## Fe in Fm-3m, (001) facet, t_film = 3.4 Å
LDA results
magnetization M: 2.61 μB per atom